r²SCAN gives ordered MgTe0.75S0.25 (No. 25) a density of 3.47 g/cc, an energy above the lowest-energy combination of other phases of 39 meV per atom and a cohesive energy (E_coh) of 3.25 eV/atom.
revTPSS predicts that Mn3Al4 (No. 71) has a density of 4.96 g/cc and an electronic DOS g(EF) of 0.34 per eV per atom.
r2SCAN+rVV10 gives Sc5GeTe4 (No. 166) a density of 5.51 g/cc, an energy above the lowest-energy combination of other phases of 54 meV per atom, a cohesive energy (E_coh) of 4.77 eV/atom and an electronic DOS g(EF) of 0.57 per eV per atom.
r2SCAN+U predicts that rosiaite-type manganese antimonate has a density of 5.96 g/cc and an energy above the lowest-energy combination of other phases of 27 meV per atom.
r²SCAN gives Zr4N3 (No. 166) a density of 6.96 g/cc, an energy above the lowest-energy combination of other phases of 29 meV per atom, a cohesive energy (E_coh) of 6.97 eV/atom and an electronic DOS g(EF) of 0.38 per eV per atom.
r²SCAN gives FeAlSi (No. 99) a density of 4.51 g/cc, an energy above the lowest-energy combination of other phases of 103 meV per atom, a cohesive energy (E_coh) of 4.48 eV/atom and an electronic DOS g(EF) of 0.35 per eV per atom.
r²SCAN predicts that Ba3CrSe5 (P63/mcm) has a density of 5.64 g/cc, an energy above the lowest-energy combination of other phases of 53 meV per atom, a cohesive energy (E_coh) of 4.26 eV/atom and an electronic DOS g(EF) of 0.07 per eV per atom.
r2SCAN+D4 predicts that SiTe (Pnma) has a density of 4.81 g/cc and an energy above the lowest-energy combination of other phases of 349 meV per atom.
r²SCAN gives Ti2GaC MAX phase a density of 5.41 g/cc, an energy above the lowest-energy combination of other phases of -18 meV per atom, a cohesive energy (E_coh) of 5.80 eV/atom and an electronic DOS g(EF) of 0.31 per eV per atom.
r2SCAN+D4 predicts that Zr3Se (No. 86) has a density of 7.14 g/cc, an energy above the lowest-energy combination of other phases of 5 meV per atom and an electronic DOS g(EF) of 0.65 per eV per atom.
r²SCAN gives Hf3As2 (No. 62) a density of 11.75 g/cc, an energy above the lowest-energy combination of other phases of -13 meV per atom, a cohesive energy (E_coh) of 5.99 eV/atom and an electronic DOS g(EF) of 0.40 per eV per atom.
r2SCAN+rVV10 gives MgCd2S3 (No. 36) a density of 3.97 g/cc, an energy above the lowest-energy combination of other phases of 16 meV per atom and a cohesive energy (E_coh) of 3.35 eV/atom.
optB86b-vdW gives YCuAs2 (No. 129) a density of 6.77 g/cc, an energy above the lowest-energy combination of other phases of -47 meV per atom and an electronic DOS g(EF) of 0.22 per eV per atom.
rev-vdW-DF2 gives Pr5Bi4Te (No. 166) a density of 8.12 g/cc, an energy above the lowest-energy combination of other phases of 10 meV per atom and an electronic DOS g(EF) of 0.27 per eV per atom.
r2SCAN+rVV10 gives Er6YS8 (No. 225) a density of 7.03 g/cc, an energy above the lowest-energy combination of other phases of 5 meV per atom and an electronic DOS g(EF) of 0.30 per eV per atom.
r2SCAN+rVV10 gives Bi4Sb3Te (No. 6) a density of 8.43 g/cc, an energy above the lowest-energy combination of other phases of 56 meV per atom, a cohesive energy (E_coh) of 2.62 eV/atom and an electronic DOS g(EF) of 0.54 per eV per atom.